Calculated properties

| compound | space group | case | theory | result | observed |
|---|---|---|---|---|---|
| ZrMoGe | I4/mmm | - | GGA-PBEsol | magnetic moment per atom 0.00 μ_B/atom | - |
| trigonal MnV3Cl8 | P-3m1 | - | r2SCAN+U+rVV10 | largest local moment 4.47 μB; μ_0M_s 0.00 T; energy gain of the FM state over the most stable alternative spin configuration -22 meV per magnetic atom | - |
| orthorhombic Ga2Se5 | Pnn2 | bands: hse06, direction: fastest, kelvin: 300, field: 100, length: 50 | ensemble Monte Carlo (on r2SCAN's valleys corrected by HSE06) | peak drift velocity vp of electrons 0.57 10⁷ cm/s; electric field to reach 90% of the maximum electron drift velocity 81 kV/cm; drop in electron drift velocity from its peak to its value at twice the peak field 15 %; electron drift velocity vd at E = 100 kV/cm 0.56 10⁷ cm/s; average carrier energy for electrons under a 100 kV/cm applied field 0.110 eV; average electron transit velocity for the first 50 nm traveled in a 100 kV/cm field 0.57 10⁷ cm/s | - |
| tetragonal BeAl2SiP4 | I-4 | - | r²SCAN | magnetic moment per atom 0.00 μ_B/atom | - |
| orthorhombic Sn2GeRuS4 | Cmc21 | - | HSE | calculated band-gap energy 2.31 eV | - |
| hexagonal indium zinc sulfide | P-3m1 | - | r2SCAN+rVV10 | magnetic moment per atom 0.00 μ_B/atom | - |
| trigonal SnGe2Si3 | P-3m1 | - | r²SCAN | compression modulus 75 GPa | - |
| triclinic CdGa3SnP5 | P1 | - | HSE | calculated Eg^dir 1.99 eV | - |
| tetragonal Cu4AgBe3 | P4/mmm | spin-orbit: if heavy | anisotropic Eliashberg theory in r2SCAN | superconducting transition temperature from anisotropic Eliashberg theory in r2SCAN, including any correction for spin-orbit coupling 0.0 K | - |
| spinel magnesium gallium oxide | Fd-3m | - | r²SCAN | volumetric mass density 5.22 g/cc; cohesive energy 5.05 eV/atom | density = 5.298 g/cm³ (spinel, X-ray density) |
| rhombohedral LaY2Al9 | R-3m | - | r²SCAN | E_form -0.44 eV/atom | - |
| tetragonal Fe3Co2Ir3 | P4/mmm | - | r²SCAN | largest local moment 3.08 μB; μ_0M_s 1.52 T; absolute DOS spin polarization at EF 27 %; energy gain of the FM state over the most stable alternative spin configuration 8 meV per magnetic atom | - |